With transition-state theory on rev-vdW-DF2//r2SCAN+rVV10 (no better than guessing on published processes), we obtain for the initial uptake of tetrakis(dimethylamido)molybdenum after the inhibitor acetylacetone (enol) (100 Pa; a layer with a one-molecule gap in each cell wherever it stays) on bare TiN(100) versus amorphous SiO2 with 4.1 OH per nm² (precursor at 10 Pa) (remark: this method missed its lab check on sticking probabilities; first steps on ideal surfaces, not a film's selectivity; one patch of a glass that a learned potential made; the slab has a lower form; this approach missed its lab check on selectivity; uptake on SiO2 may be too high; uptake on TiN(100) is rough) a base-10 logarithm of the TiN(100)-to-SiO₂ uptake rate ratio at 150 °C of -36.8, a base-10 logarithm of the TiN(100)-to-SiO₂ uptake rate ratio at 250 °C of -31.8 and a base-10 logarithm of the TiN(100)-to-SiO₂ uptake rate ratio at 350 °C of -28.8.